Simulation summary

compound  symmetry  system  functional  result
CuAl0.125Ga0.875S2  I-42d  random alloy  r²SCAN  alloy formation energy relative to the end members 0.3 meV per atom; regular solution parameter Ω 0.012 eV per shared site; crystallographic density D$_{x}$ 4.30 g/cm3; volume expansion relative to Vegard's rule 0.0 %
full-Heusler Pd$_{2}$HfSn  -  neutral Pd vacancy (VPd), in the palladium-rich limit  r²SCAN  defect formation energy 0.98 eV